bond breaking in a free CoS molecule to give neutral Co and S atoms / B2GP-PLYP-D3(BJ)//ωB97X-D3(BJ) (remark: not checked against measurements) / BDE(0 K): 3.09 eV
gas-phase dissociation SiH2Me → SiH2 + CH3 / PBE0-D3(BJ)//ωB97X-D3(BJ) (remark: not checked against measurements) / BDE(0 K): 2.93 eV
the gas-phase dissociation LuF2 → LuF + F / ωB97M-V//ωB97X-D3(BJ) (remark: not checked against measurements) / BDE(0 K): 5.64 eV
gas-phase dissociation Al(EtCp)Me2 → Al(EtCp)Me + CH3 / PBE0-D3(BJ)//ωB97X-D3(BJ) (remark: not checked against measurements) / BDE(0 K): 3.16 eV